Task: estimate the r2SCAN result for Ca3AgAu2 (Cmmm, No. 65).
Answer: stiffness coefficient c11 76.8 GPa, stiffness coefficient c12 34.7 GPa, stiffness coefficient c13 38.1 GPa, stiffness coefficient c22 76.2 GPa, stiffness coefficient c23 37.6 GPa and stiffness coefficient c33 75.3 GPa

Task: estimate the r2SCAN result for Pd3Se2 (Cmcm, No. 63).
Answer: stiffness coefficient c44 30.7 GPa, stiffness coefficient c55 28.6 GPa and stiffness coefficient c66 26.5 GPa

Q: What does r2SCAN give for Ti4Co2In5 (P2/m)?
A: The stiffness coefficient c11 is 184 GPa, the stiffness coefficient c12 is 55.3 GPa, the stiffness coefficient c13 is 60.9 GPa, the stiffness coefficient c22 is 195 GPa, the stiffness coefficient c23 is 60.1 GPa and the stiffness coefficient c33 is 196 GPa.

Q: What does r2SCAN give for Sr3Te2O9 (P6_3/mmc, No. 194)?
A: The stiffness coefficient c11 is 163 GPa, the stiffness coefficient c12 is 56.4 GPa, the stiffness coefficient c13 is 37.0 GPa, the stiffness coefficient c33 is 144 GPa and the stiffness coefficient c44 is 14.2 GPa.

Q: What does r2SCAN give for RbZn(HSeO3)2Cl (P2/c, No. 13)?
A: The stiffness coefficient c46 is -1.1 GPa.

Q: What does r2SCAN give for BaSr5O6 (C2/m, No. 12)?
A: The stiffness coefficient c44 is 57.0 GPa, the stiffness coefficient c55 is 57.5 GPa, the stiffness coefficient c66 is 53.3 GPa, the stiffness coefficient c15 is -5.0 GPa, the stiffness coefficient c25 is 4.6 GPa and the stiffness coefficient c35 is -0.4 GPa.

Q: What does r2SCAN give for BaIr(PO4)2 (C2/m)?
A: The stiffness coefficient c11 is 100 GPa, the stiffness coefficient c12 is 53.5 GPa, the stiffness coefficient c13 is 31.9 GPa, the stiffness coefficient c22 is 201 GPa, the stiffness coefficient c23 is 84.2 GPa and the stiffness coefficient c33 is 120 GPa.

Q: What does r2SCAN give for Ca2Ni3SnGe (Pmma, No. 51)?
A: The stiffness coefficient c11 is 101 GPa, the stiffness coefficient c12 is 55.6 GPa, the stiffness coefficient c13 is 62.7 GPa, the stiffness coefficient c22 is 167 GPa, the stiffness coefficient c23 is 38.9 GPa and the stiffness coefficient c33 is 118 GPa.

Q: What does r2SCAN+rVV10 give for Cd4Te3Se (R3m, No. 160)?
A: The stiffness coefficient c11 is 67.2 GPa, the stiffness coefficient c12 is 35.3 GPa, the stiffness coefficient c13 is 31.6 GPa, the stiffness coefficient c33 is 71.4 GPa, the stiffness coefficient c44 is 11.8 GPa and the stiffness coefficient c14 is 5.6 GPa.

Q: What does r2SCAN give for Y2Fe5B4 (Fmmm, No. 69)?
A: The stiffness coefficient c11 is 316 GPa, the stiffness coefficient c12 is 102 GPa, the stiffness coefficient c13 is 91.8 GPa, the stiffness coefficient c22 is 226 GPa, the stiffness coefficient c23 is 115 GPa and the stiffness coefficient c33 is 299 GPa.

Task: estimate the r2SCAN result for Ti5AuSb3 (P6_3/mcm, No. 193).
Answer: stiffness coefficient c11 228 GPa, stiffness coefficient c12 92.3 GPa, stiffness coefficient c13 63.5 GPa, stiffness coefficient c33 253 GPa and stiffness coefficient c44 58.1 GPa

Task: estimate the r2SCAN result for BaUTiO6 (P2_1/c, No. 14).
Answer: stiffness coefficient c11 91.4 GPa, stiffness coefficient c12 66.9 GPa, stiffness coefficient c13 50.1 GPa, stiffness coefficient c22 155 GPa, stiffness coefficient c23 75.9 GPa and stiffness coefficient c33 139 GPa